Formula & Symmetry & Case & Method & Result \\
\hline
CoRuSi₂Ti₂ & Pmn2₁ & - & HSE06 & density of states N(E) averaged over approximately EF ± 0.4 eV 0.440 states/eV per atom \\
Ag₂AlY₃ & P3̄m1 & (101̄0) surface plane, 4.4 Å film & PET-OMat-S (machine-learned potential) & surface energy 1.0 J/m2 \\